Computed values

According to r2SCAN+rVV10, AgBiP₂Se₆ [R3̄] has a percent expansion of the a axis for 1% volume expansion of 0.15 and a Δc/c (%) per 1% ΔV/V of 0.71.

At the r2SCAN meta-GGA level, rutile (titanium dioxide) shows a percent expansion of the a axis for 1% volume expansion of 0.41 and a Δc/c (%) per 1% ΔV/V of 0.18.

At the r2SCAN meta-GGA level, CuSeO₄ (copper selenate) [Pnma] shows a percent expansion of the a axis for 1% volume expansion of 0.04, a percentage b-axis strain at 1% volumetric strain of 0.46 and a Δc/c (%) per 1% ΔV/V of 0.51.

According to r2SCAN meta-GGA, MgGaCrS₄ [Imma] has a percent expansion of the a axis for 1% volume expansion of 0.35, a percentage b-axis strain at 1% volumetric strain of 0.35 and a Δc/c (%) per 1% ΔV/V of 0.30.

According to r2SCAN meta-GGA, BeGeAsP [Cc] has a percent expansion of the a axis for 1% volume expansion of 0.34, a percentage b-axis strain at 1% volumetric strain of 0.34 and a Δc/c (%) per 1% ΔV/V of 0.32.

At the r2SCAN meta-GGA level, KSc(SO4)2 [P-3m1] shows a percent expansion of the a axis for 1% volume expansion of 0.08 and a Δc/c (%) per 1% ΔV/V of 0.83.

At the r2SCAN meta-GGA level, monoclinic double perovskite strontium yttrium niobate shows a percent expansion of the a axis for 1% volume expansion of 0.32, a percentage b-axis strain at 1% volumetric strain of 0.33 and a Δc/c (%) per 1% ΔV/V of 0.33.

At the r2SCAN meta-GGA level, AuCrSe₄ [P2/m] shows a percent expansion of the a axis for 1% volume expansion of 0.39, a percentage b-axis strain at 1% volumetric strain of 0.15 and a Δc/c (%) per 1% ΔV/V of 0.46.

According to r2SCAN meta-GGA, BaAs₂O₆ [C2/c] has a percent expansion of the a axis for 1% volume expansion of 0.34, a percentage b-axis strain at 1% volumetric strain of 0.26 and a Δc/c (%) per 1% ΔV/V of 0.18.

At the r2SCAN+rVV10 level, LaBi₅O₉ [Cm] shows a percent expansion of the a axis for 1% volume expansion of 0.55, a percentage b-axis strain at 1% volumetric strain of 0.10 and a Δc/c (%) per 1% ΔV/V of 0.31.

At the r2SCAN meta-GGA level, Sr₃Sc₄O₉ [R3] shows a percent expansion of the a axis for 1% volume expansion of 0.32 and a Δc/c (%) per 1% ΔV/V of 0.36.

At the r2SCAN meta-GGA level, La3BiO7 [Cmcm] shows a percent expansion of the a axis for 1% volume expansion of 0.42, a percentage b-axis strain at 1% volumetric strain of 0.30 and a Δc/c (%) per 1% ΔV/V of 0.27.

At the r2SCAN meta-GGA level, AgBiS₂ (silver bismuth sulfide) [R3̄m] shows a percent expansion of the a axis for 1% volume expansion of 0.25 and a Δc/c (%) per 1% ΔV/V of 0.50.

At the r2SCAN meta-GGA level, ZnMoO4 [P-1] shows a percent expansion of the a axis for 1% volume expansion of 0.28, a percentage b-axis strain at 1% volumetric strain of 0.23 and a Δc/c (%) per 1% ΔV/V of 0.53.

At the r2SCAN meta-GGA level, MoNiP₈ [P3̄1c] shows a percent expansion of the a axis for 1% volume expansion of 0.34 and a Δc/c (%) per 1% ΔV/V of 0.32.

According to r2SCAN meta-GGA, Mn5Co [Cmmm] has a percent expansion of the a axis for 1% volume expansion of 0.32, a percentage b-axis strain at 1% volumetric strain of 0.37 and a Δc/c (%) per 1% ΔV/V of 0.32.